CuPt-ordered InGaP$_{2}$ (R3m) was studied in SCAN (remark: doubtful: it includes the strain energy of another functional's geometry), where its heat of formation equals -0.35 eV per atom. Within PBEsol, Cr$_{2}$Ni$_{3}$Zn (P4/mmm) (remark: doubtful) is found to have a heat of formation of -0.04 eV per atom. MgCdTe$_{2}$ (P-4m2) was studied in PBEsol, where its heat of formation equals -0.60 eV per atom. YLuTa$_{2}$O$_{8}$ (P2) was studied in LDA (remark: doubtful: it includes the strain energy of another functional's geometry), where its heat of formation equals -3.60 eV per atom. Within PBEsol, LaYAl$_{2}$O$_{6}$ (P4/mmm) is found to have a heat of formation of -3.39 eV per atom. InAl$_{4}$N$_{5}$ (R-3m) was studied in AM05, where its heat of formation equals -1.02 eV per atom. Within PBEsol, ZrNb$_{2}$PdSi$_{4}$ (Pm) is found to have a heat of formation of -0.59 eV per atom. Zr$_{3}$Si$_{3}$N$_{8}$ (R3) was studied in vdW-DF-C09 (remark: doubtful: it includes the strain energy of another functional's geometry), where its heat of formation equals -1.47 eV per atom. Within PBEsol, CaAgAs (P6$_{3}$/mmc) is found to have a heat of formation of -0.76 eV per atom. BaPd$_{2}$P$_{2}$ (P4/mmm) was studied in LAK, where its heat of formation equals -0.85 eV per atom. ScAlN$_{2}$ (P4/mmm) was studied in LDA, where its heat of formation equals -1.78 eV per atom. SrAl$_{2}$Si$_{2}$ (P-3m1) was studied in RPBE, where its heat of formation equals -0.33 eV per atom.